Computed values

When a C atom (in C3H9Si; bonded to 3 H and Si; one of 3 alike) of reacted SiMe3Cl (split into C3H9Si (on Si) and Cl (on Si)) on (2×2) adatom and rest-atom reconstruction of bare Si(111) (coverage = 0.65/nm2) is calculated with HSE06 ΔSCF on r2SCAN+rVV10 geometries (remark: its lab check passed, but had no case like this; the real surface's full reconstruction is left out; other products may be lower), the core-level C 1s binding energy (from the vacuum level of the adsorbate-free surface, calibrated to one measured line) is 288.63 eV.

We ran r2SCAN with a full core hole on an O atom (of a hydroxyl; neighbours Zn at 2.00 Å (which has 5 O), In at 2.18 Å (6 O), In at 2.25 Å (6 O); H at 1.007 Å; 1.01 Å from the defect) at interstitial H (charge +1; as a hydroxyl; nearest metals Ga at 2.4 Å, In at 2.5 Å, Zn at 2.6 Å, In at 2.6 Å and Zn at 3.0 Å) in amorphous indium gallium zinc oxide with an atomic ratio of In:Ga:Zn = 2:1:1 (remark: such values missed their lab check; a learned potential made the glass) and found that its shift of the onset of the O K-edge absorption (relative to the same atom without the defect) is 1.67 eV and its shift of the centroid of the O K-edge absorption (relative to the same atom without the defect) is 1.18 eV.

When the ligand transfer F* + GaCl3 → Cl* + GaFCl2, which hands Cl to a top Li atom (originally bonded to 5 F) on LiF(100) slab (lateral cell area of 1.18 nm²) is calculated with rev-vdW-DF2//r2SCAN+rVV10 (remark: r2SCAN+rVV10 missed its lab check on barriers; no saddle was found; the product has a lower form), the activation barrier (from the adsorbed state) is 3.21 eV.

We ran HSE06 + transition-state theory with a kT/h prefactor on a Si dangling bond (three O back bonds) near the SiO$_{2}$/Si(001) interface (model 3) (3.6 Å into the amorphous SiO2 from interface 2, total charge 0, reaction: Si-H + H2O → Si-OH + H2) (remark: one path at one site in one model; an end point may not be fully relaxed; not checked against measurements) and found that its log10 of the zero-point-corrected forward rate per second (at 125 °C) is -4.8, its log10 of the zero-point-corrected forward rate per second (at 400 °C) is 2.7, its log10 of the zero-point-corrected reverse rate per second (at 125 °C) is -15.1 and its log10 of the zero-point-corrected reverse rate per second (at 400 °C) is -3.4.

We ran RPBE//rev-vdW-DF2 on the reaction Al(N(CH3)2)2* + CuI* → Al(N(CH3)2)2I* + Cu* on Al/Cu-terminated η2-CuAl(001) (axes b < c < a) (remark: this method puts whole depositions too far uphill) and found that its reaction energy (each species adsorbed separately) is 0.36 eV.

We ran DFT (PBEsol) on a 2-atom Nb cluster on the bare (001) surface of tetragonal, β-Mo$_{2}$N-type W$_{2}$N (putative global minimum, unreacted with the surface) (remark: the same calculation in r2SCAN+rVV10 missed its lab check; rests on an intact structure that is metastable against reacting with the surface; the program warned about an electronic state; the surface is metastable, as it has a lower form) and found that its binding energy per atom against free atoms (positive if bound) is 6.66 eV.

We ran DFT (r2SCAN) on an extra Li atom in amorphous Ni50Ta50 (relaxed from the largest voids, mean over sites) (remark: this method missed its lab check; a learned potential made the glass; single hops understate the barrier to diffusion) and found that its barrier of the easiest single hop is 1.16 eV.

We ran r2SCAN+rVV10 on initially bare GaAs(110), after adsorbing 3.0 Br per nm² (1.35 nm² cell) (remark: a rebuilt layer, which a real surface needn't reach; from a provisional projection) and found that its mean Br-Ga ICOHP (added Br bonded to 1 Ga) is -6.25 eV and its mean Br-Ga bond order ICOBI (added Br bonded to 1 Ga) is 0.95.

When the cleavage of the Si–Ge bond by aqueous HF$_{2}$⁻ in the Si(OH)$_{2}$F-GeH$_{3}$ cluster model of SiGe (3 added explicit waters, c(etchant) = 1 mol/L, along the associative path) is calculated with ωB97M-V/C-PCM//B3LYP-D4 (remark: this method missed its lab check), the Gibbs energy of the product complex relative to the separated reactants (25 °C) is -105.8 kJ/mol.

We ran HSE06 ΔSCF on r2SCAN+rVV10 geometries on a surface C atom (bonded to 3 H, and to C of the adsorbate; 1.6 Å above the adsorbate-free surface's top heavy atom) beside reacted AlMe3 (split into C2H6Al (on O) and C2H6 (with CH3 from the slab, with no bond to the surface)) on OCH$_{3}$-terminated α-cristobalite SiO$_{2}$(101) (4.9 OCH$_{3}$/nm²) (coverage = 0.61/nm2) (remark: its lab check passed, but had no case like this; other products may be lower) and found that its core-level C 1s binding energy (from the vacuum level of the adsorbate-free surface, calibrated to one measured line) is 289.44 eV.

When interstitial H near the SiO$_{2}$/GaN(1$\bar{1}$00) interface (5.3 Å into the GaN from interface 1, bonded to 1 N at charge +1, bonded to 3 Ga at charge -1, Fermi level at the VBM of GaN, against H2 molecules) is calculated with hybrid DFT (HSE06) (remark: one site in one model; its depth differs with its charge; not checked against measurements), the formation energy (charge +1) is -0.65 eV.

When Bi incorporated on the Cd sublattice ($\mathrm{Bi_{Cd}}$) in cubic CdTe (ground-state structure at each charge state q) is calculated with hybrid DFT (HSE06) (remark: not checked against measurements), the isotropic principal value of the elastic dipole (positive if it expands the crystal) (charge +1, Fermi level at the valence band top) is 5.8 eV.